Calculated properties

Within r2SCAN+rVV10, cubic SiC2N4(110) covered by cubic La2O3(110) is found to have a shortest distance across of 1.57 Å.
Fd-3m LiGa(111) on R-3m RbLuO2(10-14) was studied in r2SCAN+rVV10, where its shortest distance across equals 1.83 Å and its interface dipole equals 1.97 eV.
Within r2SCAN+rVV10, Pm-3n Nb3Pt(110) on Ia-3 Y2O3(110) is found to have a shortest distance across of 2.08 Å and an interface dipole of 2.66 eV.
P-3m1 SiTe2(10-10) on I-42d ZnSiAs2(110) was studied in r2SCAN+rVV10, where its shortest distance across equals 2.36 Å and its interface dipole equals -0.21 eV.
Within r2SCAN+rVV10, hexagonal BaAgSb(10-10) covered by rhombohedral Bi(01-12) is found to have a shortest distance across of 2.94 Å and an interface dipole of 0.40 eV.
tetragonal SnO2(100) covered by trigonal Si3N4(10-10) was studied in r2SCAN+rVV10, where its shortest distance across equals 1.63 Å and its interface dipole equals 2.18 eV.
cubic GaP(100) covered by NaCl-type ThGe(100) was studied in r2SCAN+rVV10, where its shortest distance across equals 2.37 Å and its interface dipole equals -0.41 eV.
TiO2(100) (P4_2/mnm) covered by cubic YP(100) was studied in r2SCAN+rVV10, where its shortest distance across equals 2.33 Å and its interface dipole equals -1.43 eV.